DFT results

According to PBEsol, BaZnBiSb in C2/m has a density of states within about 0.4 eV of the Fermi level of 0.236 states/eV per atom. According to Buckingham (force field), a (101)-oriented surface of anatase titania in I4_1/amd (10.5 Å thin film) has a surface energy of 1.40 J/m2. In experiments on TiO2 (anatase, I41/amd), the mean surface energy is 0.74 J/m² (anhydrous surface). According to PET-OMAD-S (machine-learned potential), HfSc2Ge2 in P4/mbm has an elastic constant C44 of 73.41 GPa, a Poisson's ratio (Hill average) of 0.233, a longitudinal speed of sound in a polycrystal of 4.943 km/s, a transverse speed of sound in a polycrystal of 2.915 km/s and an elastic Debye temperature of 360.1 K. According to r2SCAN, Sn3In3Au3Pd in P3m1 has an energy of formation of -0.27 eV/atom. According to HSE06, Al2Ba3Ge4 in C2/m has a calculated band gap of 0.00 eV. At the r2SCAN level, the (11-20) surface of V4C2PS in P-6m2 (6.1 Å film) shows a density of states within about 0.2 eV of the Fermi level of 0.833 states/eV per atom. According to PBEsol, the (110) surface of Fe2CoNi4 in I4/mmm (5.2 Å film) has a net moment of 1.44 μB/atom. At the mBEEF level, Y3LuSi4 in Cm shows an energy of formation of -0.80 eV/atom.